{"compound": "BaGeWN4", "space_group": "I-4", "method": "HSE06", "magnetic moment per atom [μ_B/atom]": 0.00}
{"compound": "Sr2NI", "space_group": "R-3m", "method": "PBE", "mass per unit volume [g/cc]": 4.79, "energy relative to competing phases [meV per atom]": -108, "E_coh [eV atom⁻¹]": 3.54}